{"formula": "copper antimony disulfide", "sg": "P-1", "case": "neutral Sb vacancy (V(Sb)), 32-atom cell, from the pure elements", "xc": "PET-MAD-S 1.6 (machine-learned potential)", "formation energy E_f [eV]": 1.17}
{"formula": "TaMoN", "sg": "P4/nmm", "case": "Se dopant on a N site (Se(N)), 1 in 8", "xc": "v2-sregTM", "D(E) averaged from about 0.4 eV below to about 0.4 eV above EF [states/eV per atom]": 0.281}
{"formula": "Cd3ZnS4", "sg": "Cm", "xc": "DFT-PBEsol", "average volume per atom [Å^3/atom]": 23.4}
{"formula": "Nb5WC3", "sg": "P3m1", "xc": "BEEF-vdW", "D(E) averaged from about 0.4 eV below to about 0.4 eV above EF [states/eV per atom]": 0.448}